DFT results

crystal & case & functional & remark & result \\
\hline
conversion of the ring species cyclo[C(CCHO)CCHCHCH]* to cyclo[C(CCH)CCHCHCH]* with release of O* onto Rh(211) & - & harmonic transition-state theory on RPBE//rev-vdW-DF2 & - & log10 of the forward rate constant in s⁻¹ at 200 °C -0.1; log10 of the forward rate constant in s⁻¹ at 300 °C 2.3; log10 of the forward rate constant in s⁻¹ at 400 °C 3.9; lg(k_rev/s⁻¹) at 300 °C, site-normalised, unit coverages -0.6 \\
conversion of the ring species cyclo[C(CHCH)CCHCHCHCH]* to cyclo[C(CCH)CCHCHCHCH]* with release of H* onto Ru(10-15) & - & harmonic transition-state theory on RPBE//rev-vdW-DF2 & - & log10 of the forward rate constant in s⁻¹ at 200 °C 11.4; log10 of the forward rate constant in s⁻¹ at 300 °C 11.7; log10 of the forward rate constant in s⁻¹ at 400 °C 12.0; lg(k_rev/s⁻¹) at 300 °C, site-normalised, unit coverages 7.1 \\
SiH3Cl* → SiH3* + Cl* on the Si-terminated tetragonal WSi2(112) surface & - & harmonic transition-state theory on rev-vdW-DF2 & this method missed its lab check on barriers & log10 of the forward rate constant in s⁻¹ at 200 °C 8.7; log10 of the forward rate constant in s⁻¹ at 300 °C 9.1; log10 of the forward rate constant in s⁻¹ at 400 °C 9.4; lg(k_rev/s⁻¹) at 300 °C, site-normalised, unit coverages -1.8; log10 of the reactive sticking probability at 300 °C -3.2 \\
surface reaction CH2CHCH2(ads) → CH2CHCH(ads) + H(ads) on Co/Si-terminated CoSi(100) with 13.7 Si adatoms per nm² & lateral cell area: 1.17 nm² & harmonic transition-state theory on rev-vdW-DF2 & this method missed its lab check on clean surfaces' barriers; the surface itself rearranges; the layer rearranges into a higher form than its reference, and a lower one may exist; the barrier may be far too high, as the path may not begin at the reactant's lowest pose & log10 of the forward rate constant in s⁻¹ at 200 °C -6.3; log10 of the forward rate constant in s⁻¹ at 300 °C -2.8; log10 of the forward rate constant in s⁻¹ at 400 °C -0.2 \\
the reaction MoCp(CO)2(NO)* → MoCp(CO)(NO)* + CO* on Mo(110) precovered with 11.4 O per nm² & 1.75 nm² cell & harmonic transition-state theory on RPBE//rev-vdW-DF2 & the layer rearranges into a higher form than its reference, and a lower one may exist; the layer has a lower arrangement that the search missed; the barrier may be too high, as the path starts above the reactants' lowest state & log10 of the forward rate constant in s⁻¹ at 200 °C -1.5; log10 of the forward rate constant in s⁻¹ at 300 °C 0.8; log10 of the forward rate constant in s⁻¹ at 400 °C 2.5; lg(k_rev/s⁻¹) at 300 °C, site-normalised, unit coverages -5.5 \\
HBr* → Br* + H* on Al-terminated Al3Ti(110) & - & harmonic transition-state theory on r²SCAN+rVV10//rev-vdW-DF2 & the same calculation in rev-vdW-DF2 missed its lab check on barriers & log10 of the forward rate constant in s⁻¹ at 200 °C 11.9; log10 of the forward rate constant in s⁻¹ at 300 °C 12.0; log10 of the forward rate constant in s⁻¹ at 400 °C 12.0; lg(k_rev/s⁻¹) at 300 °C, site-normalised, unit coverages -0.2; log10 of the reactive sticking probability at 300 °C -0.4 \\
the reaction SiI3OC(CH3)(CHC(CH3)(O))* → SiI2OC(CH3)(CHC(CH3)(O))* + I* on Ru/Si-terminated CsCl-type RuSi(110) & - & harmonic transition-state theory on optB88-vdW//rev-vdW-DF2 & the same calculation in rev-vdW-DF2 missed its lab check on barriers; a lower, chelated state may have been missed; it probably has a faster way to split & log10 of the forward rate constant in s⁻¹ at 200 °C 10.5; log10 of the forward rate constant in s⁻¹ at 300 °C 10.9; log10 of the forward rate constant in s⁻¹ at 400 °C 11.1 \\
reaction C2H4* → 2 CH2* on Ni-terminated δ-Ni2Si(100) (axes b < a < c) & - & harmonic transition-state theory on rev-vdW-DF2 & this method missed its lab check on barriers & log10 of the forward rate constant in s⁻¹ at 200 °C -5.9; log10 of the forward rate constant in s⁻¹ at 300 °C -2.8; log10 of the forward rate constant in s⁻¹ at 400 °C -0.6; lg(k_rev/s⁻¹) at 300 °C, site-normalised, unit coverages 6.2; log10 of the reactive sticking probability at 300 °C -7.4 \\
dissociation of adsorbed SiH2Cl2 into adsorbed SiH2Cl and Cl on the I-covered, Si-terminated NbSi2(10-12) surface (5.2 I nm⁻²) & lateral cell area: 1.53 nm² & harmonic transition-state theory on rev-vdW-DF2 & this method missed its lab check on clean surfaces' barriers; the surface itself rearranges & log10 of the forward rate constant in s⁻¹ at 200 °C -0.2; log10 of the forward rate constant in s⁻¹ at 300 °C 1.8; log10 of the forward rate constant in s⁻¹ at 400 °C 3.3; lg(k_rev/s⁻¹) at 300 °C, site-normalised, unit coverages -2.8; log10 of the reactive sticking coefficient at 300 °C, neglecting site blocking by the layer -9.8 \\
Al(CH3)2Cl(ads) → Al(CH3)Cl(ads) + CH3(ads) on θ-CuAl2(001) (Al termination, acetylacetonate precoverage 2.2 nm⁻²) & 1.83 nm² cell, acac: acetylacetonate & harmonic transition-state theory on rev-vdW-DF2 & this method missed its lab check on clean surfaces' barriers; the surface itself rearranges; the layer has a lower arrangement that the search missed; may be too fast, as any rise to the separated fragments isn't counted & log10 of the forward rate constant in s⁻¹ at 200 °C 3.4; log10 of the forward rate constant in s⁻¹ at 300 °C 4.9; log10 of the forward rate constant in s⁻¹ at 400 °C 6.0 \\
the reaction SiH2OC(CF3)(CHC(CF3)(O))* → hfac* + SiH2* on Cu(111) & hfac: hexafluoroacetylacetonate & harmonic transition-state theory on r²SCAN+rVV10//rev-vdW-DF2 & the same calculation in rev-vdW-DF2 missed its lab check on barriers & log10 of the forward rate constant in s⁻¹ at 200 °C 7.0; log10 of the forward rate constant in s⁻¹ at 300 °C 8.0; log10 of the forward rate constant in s⁻¹ at 400 °C 8.7; lg(k_rev/s⁻¹) at 300 °C, site-normalised, unit coverages 10.5 \\
cyclo[C(CHCH2)CHCHCHCH]* + * → cyclo[C(CHCH)CHCHCHCH]* + H* on CoAl(110) (Al/Co-terminated) & - & harmonic transition-state theory on optB88-vdW//rev-vdW-DF2 & the same calculation in rev-vdW-DF2 missed its lab check on barriers & log10 of the forward rate constant in s⁻¹ at 200 °C 9.7; log10 of the forward rate constant in s⁻¹ at 300 °C 10.4; log10 of the forward rate constant in s⁻¹ at 400 °C 10.8; lg(k_rev/s⁻¹) at 300 °C, site-normalised, unit coverages 7.8 \\
the reaction CH3CH2CH2C* → CH3CH2CHC* + H* on Ir(111) & - & harmonic transition-state theory on r²SCAN+rVV10//rev-vdW-DF2 & the same calculation in rev-vdW-DF2 missed its lab check on barriers & log10 of the forward rate constant in s⁻¹ at 200 °C 7.1; log10 of the forward rate constant in s⁻¹ at 300 °C 8.1; log10 of the forward rate constant in s⁻¹ at 400 °C 8.8; lg(k_rev/s⁻¹) at 300 °C, site-normalised, unit coverages 6.2 \\
surface reaction Al(C2H5)2* + TaBr5* ⟶ Al(C2H5)2Br* + TaBr4* on the Al-terminated Al3Ta(110) slab & - & harmonic transition-state theory on RPBE//rev-vdW-DF2 & a lower minimum lies just before the saddle & log10 of the forward rate constant in s⁻¹ at 200 °C, per site at unit coverages 8.9; log10 of the forward rate constant in s⁻¹ at 300 °C, per site at unit coverages 9.3; log10 of the forward rate constant in s⁻¹ at 400 °C, per site at unit coverages 9.6 \\
elementary step CH2NCH* + * → CH2N* + CH* on Si-terminated TaSi2(10-12) & - & harmonic transition-state theory on optB88-vdW//rev-vdW-DF2 & the same calculation in rev-vdW-DF2 missed its lab check on barriers; the surface itself rearranges; the barrier may be far too high, as the path may not begin at the reactant's lowest pose & log10 of the forward rate constant in s⁻¹ at 200 °C 3.1; log10 of the forward rate constant in s⁻¹ at 300 °C 4.9; log10 of the forward rate constant in s⁻¹ at 400 °C 6.2; lg(k_rev/s⁻¹) at 300 °C, site-normalised, unit coverages -2.2 \\
surface reaction TaF5(a) → TaF4(a) + F(a) on the N termination of ε-TaN(10-11) & - & harmonic transition-state theory on RPBE//rev-vdW-DF2 & no saddle was found on the path & log10 of the forward rate constant in s⁻¹ at 200 °C 13.0; log10 of the forward rate constant in s⁻¹ at 300 °C 13.1; log10 of the forward rate constant in s⁻¹ at 400 °C 13.1; lg(k_rev/s⁻¹) at 300 °C, site-normalised, unit coverages 3.8; log10 of the reactive sticking probability at 300 °C 0.0 \\